First-principles data

r2SCAN-D4//ωB97X-D3(BJ) predicts that the gas-phase ion-pair formation e⁻ + BH2(NMe2) → BH2⁻ + NMe2⁺ (rearranged) + e⁻ (remark: not checked against measurements; a ground state's spin is unsure) has a thermochemical threshold energy at 0 K of 10.83 eV. PBEsol on r2SCAN geometries predicts that vacancy-mediated Hf diffusion in ZrB$_2$ (space group P6/mmm, no. 191) (substitutional on the Zr site, paired with V_Zr) (remark: the same calculation in r2SCAN missed its lab check; may not be converged with the cell's size) has an activation energy of diffusion at a fixed vacancy concentration of 6.30 eV. LAK on r2SCAN geometries gives an In atom (bonded to 6 O; 2.96 Å from the defect) at interstitial H (charge -1; as a hydroxyl; nearest metals Ga at 2.3 Å, Zn at 2.6 Å, In at 2.7 Å, Ga at 2.8 Å and In at 2.8 Å) in amorphous multicomponent oxide with In, Ga and Zn cations in a mole ratio of 3:1:2 (remark: such values missed their lab check, which had only other elements; a learned potential made the glass; it may ionize in a larger cell; metals trap two of the electrons, and in HSE06 such forms are almost never as stable as charge +1) a quadrupole coupling C_Q of ¹¹⁵In of -120 MHz. r²SCAN gives an O atom (bonded to 4 In; 3.68 Å from the defect) at an O vacancy holding one H (charge -1; as H on metal; the missing O was bonded to 3 In; nearest metals In at 1.8 Å, In at 2.1 Å, In at 2.4 Å, In at 3.4 Å and In at 3.6 Å) in amorphous InZnO_x (In/Zn = 5/1) (remark: such values missed their lab check; a learned potential made the glass; it may ionize in a larger cell; metals trap two of the electrons, and in HSE06 such forms are almost never as stable as charge +1) a quadrupole coupling C_Q of ¹⁷O of 1.37 MHz and a field-gradient asymmetry η of 0.70. RPBE at r2SCAN's lattice predicts that Ga on Si's site next to P on Si's site in 4H-SiC (space group P63mc) (4H polytype, charge 0, Cs symmetry) has a mean distance from P to 4 C neighbours (for the defect's P) of 1.816 Å. r²SCAN predicts that Hf at the Σ13 (510)[001] symmetric tilt grain boundary in bcc Mo (substituting on the most open Mo site, one solute atom per 0.76 nm²) (remark: this method missed its lab check) has a segregation energy from a substitutional site in bulk Mo (negative if bound) of -1.05 eV. r2SCAN ΔSCF on r2SCAN+rVV10 geometries gives a surface O atom (bonded to O and 3 Hf; 4.7 Å below the adsorbate-free surface's top heavy atom; one of 2 alike) beside reacted ClF3 (split into ClF2 (on Hf) and F (on Hf)) on amorphous HfO$_2$ bearing 6.7 fluorine atoms per square nanometer (coverage 0.84 × 10¹⁴ cm⁻²) (remark: its lab check passed, but had no case like this; one small patch, and a learned potential made the glass; the surface is metastable, as it has a lower form; other products may be lower; less sure, as electrons probably drifted into a level that the hole pulls down) a core-level O 1s binding energy (from the vacuum level of the adsorbate-free surface, calibrated to one measured line) of 538.07 eV, a core-level O 1s binding-energy shift (relative to the substrate's own line) of 2.44 eV and a final-state (screening) part of the O 1s shift (relative to the substrate's own line) of 0.14 eV. PBE0-D3(BJ)/SMD//B3LYP-D4 predicts that H$_3$O⁺-assisted hydrolysis of the Ta–N bond of TaO(OH)$_2$-NHTaO(OH)$_2$ (a model cluster for the oxidized tantalum nitride surface) in water (hydrolysis in 1 M etchant with 3 extra explicit solvent waters) (remark: this method missed its lab check; includes the metal's uptake of water; the metal may hold too few waters; forms with a further bridge, which can be much lower, were left out) has a Gibbs energy of the reactant complex relative to the separated reactants (25 °C) of -102.0 kJ/mol, a Gibbs energy of the transition state relative to the separated reactants (Ta-N breaks, 25 °C) of -56.9 kJ/mol and a Gibbs energy of the product complex relative to the separated reactants (25 °C) of -155.8 kJ/mol. ωB97M-V//ωB97X-D3(BJ) predicts that gaseous TaCl4(hfac) (name: tetrachloro(hexafluoroacetylacetonato)tantalum) has a C 2p share of the extra electron's orbital in the relaxed anion of 60 %, a O 2p share of the extra electron's orbital in the relaxed anion of 16 %, a Ta 5d share of the extra electron's orbital in the relaxed anion of 10 %, a Cl 3p share of the extra electron's orbital in the relaxed anion of 7 % and a root-mean-square radius of the extra electron's orbital in the relaxed anion of 2.1 Å. LC-ωPBE-D3(BJ)/SMD//B3LYP-D4 gives the aqueous reaction H2O + Si(OH)3(Si(GeH3)(SiH3)2) → Si(OH)4 + SiH(GeH3)(SiH3)2 (undissociated molecules at 1 mol/L in pure water, no explicit solvent) (remark: checked against only a few measurements) a Gibbs energy of reaction at 25 °C of -99.5 kJ/mol. PBE0-D3(BJ) on r2SCAN+rVV10 geometries gives one Ar atom in amorphous Zr2Al2O7 (at one cell's lowest site, centred 1.58 Å from the nearest atom of the undisturbed glass, closest contact Ar to O 2.54 Å) (remark: not checked against measurements; a learned potential made the glass; bonds of the glass change) a solution energy (from the free gas, negative if bound) of 1.88 eV. RPBE on rescaled r2SCAN geometries predicts that a freestanding 2.4 nm thick membrane with (111) surface orientation, made of Al$_2$Sc (space group Fd$\bar{3}$m, no. 227) (21-atomic-layer slab, Al-terminated on both sides, unrelaxed spacing of 1.64 Å to the subsurface Sc layer) (remark: this method missed its lab check on elements' work functions) has a work function of 4.24 eV. RPBE//r2SCAN+rVV10 predicts that the reaction O-H* + Y(MeCp)3 → O-Y(MeCp)2* + MeCpH (first ligand exchange) on hydroxylated bixbyite Y2O3(111), with 3.1 bridging OH per nm² (1.94 nm² cell) (remark: r2SCAN+rVV10 missed its lab check on barriers; a higher saddle may lie on the way; the path ends above the lowest product, and the step's own rise may be far lower) has an overall barrier (largest rise from any state to a later one, desorption included) of 1.43 eV. GGA-PBEsol predicts that a 5-atom zinc nucleus on the clean TiC(100) surface (lowest-energy geometry found, no chemical reaction with the support) (remark: the same calculation in r2SCAN+rVV10 missed its lab check) has a binding energy per atom against isolated adatoms (positive if bound) of 0.85 eV, an energy to detach one atom as an isolated adatom of 0.95 eV, an energy per atom relative to the bulk metal of 0.35 eV, a binding energy per atom against free atoms (positive if bound) of 1.24 eV and an energy to split into adsorbed clusters of 3 and 2 atoms of 1.21 eV. PW6B95-D3(BJ)//ωB97X-D3(BJ) predicts that Pt(NH$_2$)$_2$F$_4$ + NH$_3$ → Pt(NH$_2$)$_3$F$_3$ + HF (gas-phase protonolysis) (remark: the same calculation in ωB97M-V missed its lab check on activation energies; spin-contaminated; a species has a lower, rearranged form; part of the path wasn't followed, so the barrier may be higher) has an activation enthalpy at 298 K (from separated reactants, singlet path) of 63.8 kJ/mol. ωB97M-V//ωB97X-D3(BJ) gives the reaction WOF$_4$ + (CH$_3$)$_3$CNH$_2$ → WO((CH$_3$)$_3$CNH)F$_3$ + HF in the gas phase (remark: this method missed its lab check on activation energies; the saddle lies below the separated products) an activation enthalpy at 298 K (from separated reactants, singlet path) of 21.4 kJ/mol. harmonic transition-state theory on RPBE//rev-vdW-DF2 predicts that the Cl-loss step SiClI$_2$* → SiI$_2$* + Cl* on the ScSi(010) slab (Sc/Si-terminated, bulk cell edges c < a < b) (remark: a reactant or product has no intact minimum; further bonds break past the saddle) has a log10 of the forward rate constant in s⁻¹ (200 °C) of 7.3, a log10 of the forward rate constant in s⁻¹ (300 °C) of 8.2 and a log10 of the forward rate constant in s⁻¹ (400 °C) of 8.8. harmonic transition-state theory on RPBE//rev-vdW-DF2 gives the reaction Cu(P(CH3)3)(acac)* → Cu(P(CH3)3)* + acac* on Al-terminated θ-CuAl2(001) precovered with 21.9 Cu per nm² (1.83 nm² cell, acac: acetylacetonate) (remark: the saddle has no imaginary mode on a rigid slab; the surface itself rearranges; counts from the reactant's rearranged layer; the layer is metastable; may be too fast, as any rise to the separated fragments isn't counted) a log10 of the reaction probability per collision from the gas (300 °C) of -5.6. HSE06 on r2SCAN geometries gives an In atom (bonded to 5 O; 3.73 Å from the defect) at interstitial H (charge -1; as a hydroxyl; nearest metals In at 2.3 Å, In at 2.4 Å, In at 2.7 Å, In at 2.9 Å and In at 2.9 Å) in amorphous InGaO_x (In/Ga = 3/1) (remark: such values missed their lab check, which had only other elements; a learned potential made the glass; metals trap two of the electrons, and in HSE06 such forms are almost never as stable as charge +1) a quadrupole coupling C_Q of ¹¹⁵In of 297 MHz. LAK on r2SCAN geometries gives a Zn atom (bonded to 4 O; 3.93 Å from the defect) at two interstitial H from a split H2 (charge 0; as one H on metal and a hydroxyl; the metals nearest to either H are Zn at 1.6 Å, Zn at 1.7 Å, Zn at 2.5 Å, Zn at 2.5 Å and In at 2.7 Å) in amorphous InZnO_x (In/Zn = 1/3) (remark: such values missed their lab check; a learned potential made the glass; includes a lasting rearrangement of the glass) a quadrupole coupling C_Q of ⁶⁷Zn of -16.0 MHz. TASK on r2SCAN geometries predicts that crystalline Si$_3$Ge (P-4m2) with 7.5×10²⁰ cm⁻³ of Tl impurities at 6.25% Ge-site occupancy (chemically ordered alloy, periodic neutral impurities, r2SCAN lattice of the undoped host, spin-orbit coupling neglected) (remark: not checked against measurements) has a band velocity relative to the undoped band's (corrected for the array's band folding, at the Fermi surface) of 0.97, a spectral weight kept by the unfolded band (at the Fermi surface) of 74 %, a share of the band on Tl (at the Fermi surface) of 9.7 % and a share of the band on the replaced atom before doping (at the Fermi surface) of 2.2 %. r2SCAN+rVV10 gives orthorhombic antipolar Hf$_{0.75}$Zr$_{0.25}$O$_2$ (space group No. 61, Pbca) containing lanthanum on 12.5% of its cation sites and charge-balancing oxygen vacancies on 3.12% of its O sites (fully relaxed Hf$_{21}$Zr$_7$La$_4$O$_{62}$ supercell, one special quasi-random structure) a mean Bader charge of La of 2.15 e, a mean Bader charge of Hf of 2.71 e, a mean Bader charge of Zr of 2.68 e and a mean Bader charge of O of -1.36 e. ωB97X-D3(BJ) predicts that the gas-phase protolysis GeH4 + (CH3)3CNH2 → GeH3NHC(CH3)3 + H2 has an activation entropy at 298 K and 1 bar (from separated reactants, singlet path) of -144.8 J/(mol K) and a zero-point contribution to the activation enthalpy (from separated reactants, singlet path) of -6.9 kJ/mol. HSE06-D3(BJ)//r2SCAN+rVV10 predicts that the etch step (*Si)(*SiH)2SiBr + H2O(g) → (*Si)(*SiH)SiBr(OH) + *SiH2 (H2O breaking the Si-Si chain bond) on H-terminated Si(110) (one H per surface Si atom) (cell area 1.25 nm²) (remark: not checked against measurements) has an adsorption energy before reaction (negative if bound) of -0.17 eV and a reaction energy (from the separated reactants to the product) of 0.76 eV.